Computed values

Y3Ni8Al (space group R3m) / DFT (r2SCAN) / spectral reflectance R(λ) at 450 nm 51 % / spectral reflectance R(λ) at 550 nm 55 % / spectral reflectance R(λ) at 633 nm 59 % / spectral reflectance R(λ) at 650 nm 59 %
Au$_4$YZn$_3$ (space group R$\bar{3}$m) / DFT (r2SCAN) / spectral reflectance R(λ) at 450 nm 62 % / spectral reflectance R(λ) at 550 nm 67 % / spectral reflectance R(λ) at 633 nm 77 % / spectral reflectance R(λ) at 650 nm 77 %
Au$_3$BiGe (space group Imma) / DFT (r2SCAN) / spectral reflectance R(λ) at 450 nm 60 % / spectral reflectance R(λ) at 550 nm 63 % / spectral reflectance R(λ) at 633 nm 63 % / spectral reflectance R(λ) at 650 nm 64 %
Mg3Zr (space group Pm-3m) / DFT (r2SCAN) / spectral reflectance R(λ) at 450 nm 43 % / spectral reflectance R(λ) at 550 nm 42 % / spectral reflectance R(λ) at 633 nm 48 % / spectral reflectance R(λ) at 650 nm 47 %
N$_2$TaTi$_3$ (space group Cmcm) / DFT (r2SCAN) / spectral reflectance R(λ) at 450 nm 50 % / spectral reflectance R(λ) at 550 nm 51 % / spectral reflectance R(λ) at 633 nm 53 % / spectral reflectance R(λ) at 650 nm 53 %
AlAu$_2$Hf (space group Fm$\bar{3}$m) / DFT (r2SCAN) / spectral reflectance R(λ) at 450 nm 46 % / spectral reflectance R(λ) at 550 nm 59 % / spectral reflectance R(λ) at 633 nm 61 % / spectral reflectance R(λ) at 650 nm 61 %
GaPd$_2$Sc (space group Fm$\bar{3}$m) / DFT (r2SCAN) / spectral reflectance R(λ) at 450 nm 34 % / spectral reflectance R(λ) at 550 nm 33 % / spectral reflectance R(λ) at 633 nm 58 % / spectral reflectance R(λ) at 650 nm 62 %
InNb$_{12}$Sb$_3$ (space group Pmmm) / DFT (r2SCAN) / spectral reflectance R(λ) at 450 nm 55 % / spectral reflectance R(λ) at 550 nm 55 % / spectral reflectance R(λ) at 633 nm 57 % / spectral reflectance R(λ) at 650 nm 57 %